Q: What does PBEsol + Boltzmann transport with a constant mean free path give for SrPdSn3 in I4mm (r2SCAN structure) (remark: the same calculation in r2SCAN missed its lab check; a component's sign depends on the scattering that is assumed)?
A: The ordinary low-field Hall coefficient RH for B ∥ a at 295 K (negative for electrons) is -1.42 ×10⁻¹⁰ m³/C, the weak-field ordinary Hall constant at 295 K for a c-axis field (positive if hole-like) is 4.51 ×10⁻¹⁰ m³/C and the ordinary RH at 295 K (low-field limit, directional average, negative if electron-like) is 0.559 ×10⁻¹⁰ m³/C.

Task: estimate the r²SCAN with spin–orbit coupling + Boltzmann transport with a constant mean free path result for SrPdGa3 in Cmcm (r2SCAN structure, axes c < a < b) (remark: the same calculation in r2SCAN missed its lab check; a component's sign depends on the scattering that is assumed).
Answer: ordinary low-field Hall coefficient RH for B ∥ a at 295 K (negative for electrons) -0.217 ×10⁻¹⁰ m³/C, low-field ordinary Hall constant at 295 K for a field applied along the b direction (positive if hole-like) 0.478 ×10⁻¹⁰ m³/C, weak-field ordinary Hall constant at 295 K for a c-axis field (positive if hole-like) -5.42 ×10⁻¹⁰ m³/C and ordinary RH at 295 K (low-field limit, directional average, negative if electron-like) -1.72 ×10⁻¹⁰ m³/C

Task: estimate the r²SCAN + Boltzmann transport with a constant relaxation time result for La2Al2I in P6_3/mmc (r2SCAN structure) (remark: this method missed its lab check on Hall coefficients for a constant mean free path; without dispersion, so weakly bound layers or chains may lie too far apart; the mean Hall coefficient's sign depends on the scattering that is assumed; so anisotropic that a polycrystal's value can lie far from the mean).
Answer: ordinary low-field Hall coefficient RH for B ∥ a at 295 K (negative for electrons) 0.495 ×10⁻¹⁰ m³/C, weak-field ordinary Hall constant at 295 K for a c-axis field (positive if hole-like) -3.22 ×10⁻¹⁰ m³/C and ordinary RH at 295 K (low-field limit, directional average, negative if electron-like) -0.745 ×10⁻¹⁰ m³/C

Task: estimate the PBEsol + Boltzmann transport with electron-phonon scattering result for NiAs-type scandium monotelluride (remark: the same calculation in r2SCAN missed its lab check on Hall coefficients for a constant mean free path; without dispersion, so weakly bound layers or chains may lie too far apart; so anisotropic that a polycrystal's value can lie far from the mean).
Answer: ordinary low-field Hall coefficient RH for B ∥ a at 295 K (negative for electrons) -0.330 ×10⁻¹⁰ m³/C, weak-field ordinary Hall constant at 295 K for a c-axis field (positive if hole-like) 5.61 ×10⁻¹⁰ m³/C, ordinary RH at 295 K (low-field limit, directional average, negative if electron-like) 1.65 ×10⁻¹⁰ m³/C and 295 K Hall mobility calculated from directional means (phonon scattering only) 3.6 cm²/(V s)

Q: What does PBEsol + Boltzmann transport with a constant mean free path give for YNiC2 in Amm2 (r2SCAN structure, axes a < b < c) (remark: the same calculation in r2SCAN missed its lab check; the lattice has imaginary phonons at 295 K in one or more functionals; a component's sign depends on the scattering that is assumed; so anisotropic that a polycrystal's value can lie far from the mean)?
A: The ordinary low-field Hall coefficient RH for B ∥ a at 295 K (negative for electrons) is 15.0 ×10⁻¹⁰ m³/C, the low-field ordinary Hall constant at 295 K for a field applied along the b direction (positive if hole-like) is -1.91 ×10⁻¹⁰ m³/C, the weak-field ordinary Hall constant at 295 K for a c-axis field (positive if hole-like) is -1.02 ×10⁻¹⁰ m³/C and the ordinary RH at 295 K (low-field limit, directional average, negative if electron-like) is 4.01 ×10⁻¹⁰ m³/C.

Q: What does r²SCAN + Boltzmann transport with a constant mean free path give for L12 LuPt3 in Pm-3m (r2SCAN structure) (remark: this method missed its lab check)?
A: The ordinary Hall effect (OHE) coefficient at 295 K (weak field, negative for electrons) is 3.29 ×10⁻¹⁰ m³/C.

Q: What does PBEsol + Boltzmann transport with a constant relaxation time give for LuAuSi in P-6m2 (r2SCAN structure) (remark: the same calculation in r2SCAN missed its lab check on Hall coefficients for a constant mean free path; the mean Hall coefficient's sign depends on the scattering that is assumed)?
A: The ordinary low-field Hall coefficient RH for B ∥ a at 295 K (negative for electrons) is 24.8 ×10⁻¹⁰ m³/C, the weak-field ordinary Hall constant at 295 K for a c-axis field (positive if hole-like) is 74.3 ×10⁻¹⁰ m³/C and the ordinary RH at 295 K (low-field limit, directional average, negative if electron-like) is 41.3 ×10⁻¹⁰ m³/C.

Q: What does PBEsol + Boltzmann transport with a constant mean free path give for YOsB4 in Pbam (r2SCAN structure, axes c < a < b) (remark: the same calculation in r2SCAN missed its lab check)?
A: The ordinary low-field Hall coefficient RH for B ∥ a at 295 K (negative for electrons) is -7.58 ×10⁻¹⁰ m³/C, the low-field ordinary Hall constant at 295 K for a field applied along the b direction (positive if hole-like) is -8.63 ×10⁻¹⁰ m³/C, the weak-field ordinary Hall constant at 295 K for a c-axis field (positive if hole-like) is -8.52 ×10⁻¹⁰ m³/C and the ordinary RH at 295 K (low-field limit, directional average, negative if electron-like) is -8.24 ×10⁻¹⁰ m³/C.

Task: estimate the r²SCAN with spin–orbit coupling + Boltzmann transport with a constant mean free path result for Na2CdSn in P63/mmc (r2SCAN structure) (remark: the same calculation in r2SCAN missed its lab check; its Fermi surface is small, so slight doping could change this greatly; so anisotropic that a polycrystal's value can lie far from the mean).
Answer: ordinary low-field Hall coefficient RH for B ∥ a at 295 K (negative for electrons) -264 ×10⁻¹⁰ m³/C, weak-field ordinary Hall constant at 295 K for a c-axis field (positive if hole-like) 225 ×10⁻¹⁰ m³/C and ordinary RH at 295 K (low-field limit, directional average, negative if electron-like) -101 ×10⁻¹⁰ m³/C

Q: What does LAK + Boltzmann transport with a constant relaxation time give for CaIr3Si7 in R-3c (r2SCAN structure) (remark: the same calculation in r2SCAN missed its lab check on Hall coefficients for a constant mean free path)?
A: The ordinary low-field Hall coefficient RH for B ∥ a at 295 K (negative for electrons) is 4.54 ×10⁻¹⁰ m³/C, the weak-field ordinary Hall constant at 295 K for a c-axis field (positive if hole-like) is 8.20 ×10⁻¹⁰ m³/C and the ordinary RH at 295 K (low-field limit, directional average, negative if electron-like) is 5.76 ×10⁻¹⁰ m³/C.

Q: What does LAK + Boltzmann transport with a constant mean free path give for ZrCo6Ge6 in P6/mmm (r2SCAN structure) (remark: the same calculation in r2SCAN missed its lab check; so anisotropic that a polycrystal's value can lie far from the mean)?
A: The ordinary low-field Hall coefficient RH for B ∥ a at 295 K (negative for electrons) is 0.720 ×10⁻¹⁰ m³/C, the weak-field ordinary Hall constant at 295 K for a c-axis field (positive if hole-like) is 5.16 ×10⁻¹⁰ m³/C and the ordinary RH at 295 K (low-field limit, directional average, negative if electron-like) is 2.20 ×10⁻¹⁰ m³/C.

Task: estimate the PBEsol + Boltzmann transport with a constant relaxation time result for calcium diantimonide (CaSb2) in P2_1/m (r2SCAN structure, axes b < a < c) (remark: the same calculation in r2SCAN missed its lab check on Hall coefficients for a constant mean free path; without dispersion, so weakly bound layers or chains may lie too far apart; a component's sign depends on the scattering that is assumed; so anisotropic that a polycrystal's value can lie far from the mean).
Answer: ordinary RH at 295 K (low-field limit, directional average, negative if electron-like) 13.9 ×10⁻¹⁰ m³/C

Task: estimate the LAK + Boltzmann transport with a constant mean free path result for LaRuSi in P4/nmm (r2SCAN structure) (remark: the same calculation in r2SCAN missed its lab check; a component's sign depends on the scattering that is assumed).
Answer: ordinary low-field Hall coefficient RH for B ∥ a at 295 K (negative for electrons) 0.395 ×10⁻¹⁰ m³/C, weak-field ordinary Hall constant at 295 K for a c-axis field (positive if hole-like) 2.57 ×10⁻¹⁰ m³/C and ordinary RH at 295 K (low-field limit, directional average, negative if electron-like) 1.12 ×10⁻¹⁰ m³/C

Q: What does HSE06 + Boltzmann transport with a constant relaxation time give for Hf2CuSi4 in Cmcm (r2SCAN structure, axes c < a < b) (remark: the same calculation in r2SCAN missed its lab check on Hall coefficients for a constant mean free path; a component's sign depends on the scattering that is assumed; so anisotropic that a polycrystal's value can lie far from the mean)?
A: The ordinary low-field Hall coefficient RH for B ∥ a at 295 K (negative for electrons) is 8.59 ×10⁻¹⁰ m³/C, the low-field ordinary Hall constant at 295 K for a field applied along the b direction (positive if hole-like) is -0.848 ×10⁻¹⁰ m³/C, the weak-field ordinary Hall constant at 295 K for a c-axis field (positive if hole-like) is 8.06 ×10⁻¹⁰ m³/C and the ordinary RH at 295 K (low-field limit, directional average, negative if electron-like) is 5.27 ×10⁻¹⁰ m³/C.

Task: estimate the LAK + Boltzmann transport with a constant mean free path result for YPdGa in Pnma (r2SCAN structure, axes b < a < c) (remark: the same calculation in r2SCAN missed its lab check).
Answer: ordinary low-field Hall coefficient RH for B ∥ a at 295 K (negative for electrons) -1.88 ×10⁻¹⁰ m³/C, low-field ordinary Hall constant at 295 K for a field applied along the b direction (positive if hole-like) -2.93 ×10⁻¹⁰ m³/C, weak-field ordinary Hall constant at 295 K for a c-axis field (positive if hole-like) -0.616 ×10⁻¹⁰ m³/C and ordinary RH at 295 K (low-field limit, directional average, negative if electron-like) -1.81 ×10⁻¹⁰ m³/C

Q: What does r²SCAN + Boltzmann transport with electron-phonon scattering give for body-centered cubic vanadium (remark: this method missed its lab check on Hall coefficients for a constant mean free path; the mean free path is too short for Boltzmann transport to be reliable)?
A: The ordinary Hall effect (OHE) coefficient at 295 K (weak field, negative for electrons) is 0.666 ×10⁻¹⁰ m³/C and the phonon-limited Hall mobility μH at 295 K is 2.3 cm²/(V s).

Task: estimate the HSE06 + Boltzmann transport with a constant mean free path result for Mo3B2 in P4/mbm (r2SCAN structure) (remark: the same calculation in r2SCAN missed its lab check).
Answer: ordinary low-field Hall coefficient RH for B ∥ a at 295 K (negative for electrons) -1.01 ×10⁻¹⁰ m³/C, weak-field ordinary Hall constant at 295 K for a c-axis field (positive if hole-like) -1.08 ×10⁻¹⁰ m³/C and ordinary RH at 295 K (low-field limit, directional average, negative if electron-like) -1.03 ×10⁻¹⁰ m³/C

Task: estimate the r²SCAN with spin–orbit coupling + Boltzmann transport with a constant mean free path result for Li3Zn2Sn4 in P63/mmc (r2SCAN structure) (remark: the same calculation in r2SCAN missed its lab check).
Answer: ordinary low-field Hall coefficient RH for B ∥ a at 295 K (negative for electrons) 12.4 ×10⁻¹⁰ m³/C, weak-field ordinary Hall constant at 295 K for a c-axis field (positive if hole-like) 13.7 ×10⁻¹⁰ m³/C and ordinary RH at 295 K (low-field limit, directional average, negative if electron-like) 12.8 ×10⁻¹⁰ m³/C

Task: estimate the r²SCAN with spin–orbit coupling + Boltzmann transport with a constant relaxation time result for Nb5Ge3B in P6_3/mcm (r2SCAN structure) (remark: the same calculation in r2SCAN missed its lab check on Hall coefficients for a constant mean free path; a component's sign depends on the scattering that is assumed).
Answer: ordinary low-field Hall coefficient RH for B ∥ a at 295 K (negative for electrons) -5.66 ×10⁻¹⁰ m³/C, weak-field ordinary Hall constant at 295 K for a c-axis field (positive if hole-like) -0.710 ×10⁻¹⁰ m³/C and ordinary RH at 295 K (low-field limit, directional average, negative if electron-like) -4.01 ×10⁻¹⁰ m³/C

Task: estimate the r²SCAN + Boltzmann transport with a constant mean free path result for Nb3Ni2Si in Fd-3m (r2SCAN structure) (remark: this method missed its lab check; may not be converged).
Answer: ordinary Hall effect (OHE) coefficient at 295 K (weak field, negative for electrons) -5.95 ×10⁻¹⁰ m³/C

Task: estimate the PBEsol + Boltzmann transport with a constant mean free path result for LaCu2Sn2 in P4/nmm (r2SCAN structure) (remark: the same calculation in r2SCAN missed its lab check).
Answer: ordinary low-field Hall coefficient RH for B ∥ a at 295 K (negative for electrons) 2.58 ×10⁻¹⁰ m³/C, weak-field ordinary Hall constant at 295 K for a c-axis field (positive if hole-like) 4.36 ×10⁻¹⁰ m³/C and ordinary RH at 295 K (low-field limit, directional average, negative if electron-like) 3.17 ×10⁻¹⁰ m³/C

Q: What does PBEsol + Boltzmann transport with a constant relaxation time give for LaAl4 in I4/mmm (r2SCAN structure) (remark: the same calculation in r2SCAN missed its lab check on Hall coefficients for a constant mean free path)?
A: The ordinary low-field Hall coefficient RH for B ∥ a at 295 K (negative for electrons) is 2.47 ×10⁻¹⁰ m³/C, the weak-field ordinary Hall constant at 295 K for a c-axis field (positive if hole-like) is 5.20 ×10⁻¹⁰ m³/C and the ordinary RH at 295 K (low-field limit, directional average, negative if electron-like) is 3.38 ×10⁻¹⁰ m³/C.

Q: What does HSE06 + Boltzmann transport with a constant relaxation time give for monoclinic tantalum trisulfide in P2_1/m (r2SCAN structure, axes b < a < c) (remark: the same calculation in r2SCAN missed its lab check on Hall coefficients for a constant mean free path; without dispersion, so weakly bound layers or chains may lie too far apart; a component's sign depends on the scattering that is assumed; so anisotropic that a polycrystal's value can lie far from the mean; numerically unsure, as it hardly conducts in one direction)?
A: The ordinary RH at 295 K (low-field limit, directional average, negative if electron-like) is -27.9 ×10⁻¹⁰ m³/C.

Task: estimate the PBEsol + Boltzmann transport with a constant mean free path result for L12 ScGa3 in Pm-3m (r2SCAN structure) (remark: the same calculation in r2SCAN missed its lab check).
Answer: ordinary Hall effect (OHE) coefficient at 295 K (weak field, negative for electrons) -1.27 ×10⁻¹⁰ m³/C